Simulation summary

formula & symmetry & system & method & lowest ω_opt(Γ) (< 0 if imaginary) [cm^-1] \\
\hline
ordered Sc0.5In0.5N & No. 123 & +1% uniaxial strain along [110] & DFT (LDA) & 140.9 \\
rutile stannic oxide & No. 136 & - & RPBE & 84.49 \\
Al2In4PSb5 & No. 156 & - & SevenNet-0 (machine-learned potential) & 21.30 \\
Al4PN3 & No. 8 & - & DFT-PBEsol & 141.2 \\
HfSSe & - & two-dimensional structure & MACE-MPA-0 (machine-learned potential) & 41.00 \\
InB2N3 & No. 36 & - & PET-OMAD-S (machine-learned potential) & 94.19 \\
bismuth sulfide bromide & - & two-dimensional structure, +1.5% biaxial strain in its plane & DFT-PBEsol & -32.47 \\
rutile titania & No. 136 & -1.5% biaxial strain in the (001) plane & PET-OMat-S (machine-learned potential) & -107.9 \\